First-principles data

* La6AgAu3 (space group Amm2): r²SCAN mean interatomic distance between silver and its 8 nearest neighbouring atoms 3.278 angstrom